{"compound": "MgPbP2", "space_group": "I-42d", "method": "GAM", "orientationally averaged effective hole mass (harmonic average) [m0]": 0.244, "median optical transition energy [eV]": 2.875}
{"compound": "TiNi2Si3", "space_group": "R3m", "system": "external pressure of 1.5 GPa", "method": "HLE17", "density of states N(E) averaged over approximately E_F ± 0.2 eV [states/eV per atom]": 0.363}
{"compound": "Sr10N4SeS3", "space_group": "P1", "method": "SCAN", "orientationally averaged effective hole mass (harmonic average) [m0]": 2.162}
{"compound": "BaSrLa2CoTe2O12", "space_group": "R3", "method": "r2SCAN+rVV10", "average volume per atom [Å^3/atom]": 13.2}
{"compound": "La2Ir3NiP4", "space_group": "P-4m2", "system": "shear strain of +3.6% between the [110] and [001] directions", "method": "r2SCAN+rVV10", "remark": "doubtful: the cells may differ in a second way, such as a distortion that only some of them made, so their differences needn't come from the stated change", "density of states N(E) averaged over approximately E_F ± 0.2 eV [states/eV per atom]": 0.541}
{"compound": "KLiNb2Se6", "space_group": "R3", "method": "DFT (PBEsol)", "bulk modulus B_0 [GPa]": 19}
{"compound": "SnPt3Se8", "space_group": "C2/m", "method": "rev-vdW-DF2", "remark": "doubtful: it relaxed to a cell whose proportions differ from the given one's by over 8%", "average volume per atom [Å^3/atom]": 22.0}
{"compound": "Hf2V3Co", "space_group": "R-3m", "system": "external pressure of 5 GPa", "method": "DFT (r2SCAN)", "computed electronic band gap [eV]": 0.00}
{"compound": "Ca2PtNiO6", "space_group": "R-3", "method": "DFT (PBEsol)", "average volume per atom [Å^3/atom]": 10.8}
{"compound": "YCoOsGe2", "space_group": "I-4m2", "method": "MACE-MPA-0 (machine-learned potential)", "polycrystalline shear modulus in the Voigt-Reuss-Hill approximation [GPa]": 58.44, "Young's modulus (Voigt–Reuss–Hill average) [GPa]": 152.4, "elastic stiffness c11 [GPa]": 194.9, "elastic stiffness c12 [GPa]": 79.09, "elastic stiffness c13 [GPa]": 105.5, "elastic stiffness c33 [GPa]": 197.9}
{"compound": "MoGeO4", "space_group": "P-421m", "method": "DFT (r2SCAN)", "enthalpy of formation [eV/atom]": -1.93}
{"compound": "Al2TiO5", "space_group": "Pnnm", "method": "DFT (PBEsol)", "average volume per atom [Å^3/atom]": 11.7}
{"compound": "delafossite YCuO2", "space_group": "R-3m", "system": "(0001) biaxial strain, ε_∥ = +3%, ε_⊥ = 0", "method": "B3LYP", "computed smallest direct gap [eV]": 4.530}
{"compound": "Hf6CoTe2", "space_group": "P-62m", "method": "DFT (LDA)", "density of states N(E) averaged over approximately E_F ± 0.2 eV [states/eV per atom]": 0.524}
{"compound": "CH2Br2", "space_group": "C2/c", "method": "HSE06+D3", "computed electronic band gap [eV]": 5.66}
{"compound": "CrVHfN3", "space_group": "P3m1", "method": "DFT (r2SCAN)", "net magnetic moment μ [μB per atom]": 0.51}
{"compound": "SrYMg4Pt2", "space_group": "Amm2", "system": "uniaxially strained by -2% along [100]", "method": "hybrid DFT (HSE06)", "average volume per atom [Å^3/atom]": 23.0}
{"compound": "RbSnTe2", "space_group": "I4/mcm", "method": "DFT (PBEsol)", "density of states N(E) averaged over approximately E_F ± 0.2 eV [states/eV per atom]": 0.312}
{"compound": "MgBeZn2Se4", "space_group": "Aem2", "method": "hybrid DFT (HSE06)", "average volume per atom [Å^3/atom]": 22.2}
{"compound": "Ge6H22N2O6P2", "space_group": "P21/c", "method": "PBE0", "computed electronic band gap [eV]": 5.48}
{"compound": "PtZn7", "space_group": "Fm-3m", "system": "(110) biaxial strain, ε_∥ = +1.5%, ε_⊥ = 0", "method": "WC", "remark": "doubtful", "ΔE vs. the undeformed cell [meV per atom]": 4.489}
{"compound": "27H-silicon carbide", "lab value": "SiC (phase not stated): electron mass 0.6 m_e", "method": "DFT (PBEsol)", "m_e* [m0]": 0.45}
{"compound": "WCrNi", "space_group": "Imma", "method": "optPBE-vdW", "density of states N(E) averaged over approximately E_F ± 0.2 eV [states/eV per atom]": 1.179}
{"compound": "C18H4F4N4S4", "space_group": "P-1", "method": "rVV10", "computed smallest direct gap [eV]": 1.450}
{"compound": "NbV4Rh5", "space_group": "P4/mmm", "method": "DFT (PBEsol)", "average volume per atom [Å^3/atom]": 13.6}
{"compound": "W2MoCo2Ni7", "space_group": "C2/m", "system": "-4.5% biaxial strain in the (010) plane", "method": "hybrid DFT (HSE06)", "density of states N(E) averaged over approximately E_F ± 0.4 eV [states/eV per atom]": 0.605}
{"compound": "Zr2Te", "space_group": "Cmcm", "system": "biaxial ε_∥ = +3%, (010) plane", "method": "r2SCAN+SOC", "density of states N(E) averaged over approximately E_F ± 0.2 eV [states/eV per atom]": 0.644}
{"compound": "CrPt2In", "space_group": "P4/mmm", "system": "+2.4% biaxial strain in the (001) plane", "method": "PBEsol+DMFT", "max. long-lived d moment (PM state) [μB]": 4.283, "maximum equal-time d-shell moment [μB]": 4.376}
{"compound": "Ca3Al2P4", "space_group": "C2/c", "method": "DFT (r2SCAN)", "enthalpy of formation [eV/atom]": -1.19}
{"compound": "carbon disulfide", "space_group": "P42/mnm", "system": "external pressure of 1.5 GPa", "method": "HSE06+D3(BJ)", "average volume per atom [Å^3/atom]": 22.7}
{"compound": "V5Cr3", "space_group": "P4/mmm", "method": "DFT (r2SCAN)", "density of states N(E) averaged over approximately E_F ± 0.2 eV [states/eV per atom]": 1.153}
{"compound": "AgHfNbC", "space_group": "P2/m", "method": "DFT (r2SCAN)", "Debye temperature Θ_D from the average sound velocity [K]": 388.4}